[r2SCAN on r2SCAN+rVV10 geometries] Ru(0001)-(2×2) with 0.25 ML of O in hcp sites, intact adsorbed MeNH2, coverage 0.99 per nm²: work function with the adsorbate = 4.32 eV
[r2SCAN on r2SCAN+rVV10 geometries] clean (110) surface of molybdenum, intact adsorbed Zr(NEtMe)4, coverage 0.65 per nm²: work function with the adsorbate = 3.15 eV
[r2SCAN on r2SCAN+rVV10 geometries] clean (100) surface of TiN, adsorbed product of the step AlMe2(OiPr) → AlMe(OiPr)* + Me*, coverage 0.86 per nm² (remark: the program warned about the relaxation's electronic state; the product may have lower forms): work function with the adsorbate = 2.85 eV
[r2SCAN on r2SCAN+rVV10 geometries] clean (0001) surface of cobalt, reacted SOCl2 (split into S (on Co), O (on Co) and 2 × Cl (on Co)), coverage 1.19 per nm² (remark: other products may be lower): work function with the adsorbate = 5.32 eV
[r2SCAN on r2SCAN+rVV10 geometries] clean (111) surface of aluminum, intact adsorbed N2H4, coverage 0.91 per nm²: work function with the adsorbate = 3.71 eV
[r2SCAN on r2SCAN+rVV10 geometries] clean (111) surface of copper, intact adsorbed HI, coverage 1.14 per nm² (remark: at best metastable, as a reacted form is lower): work function with the adsorbate = 4.20 eV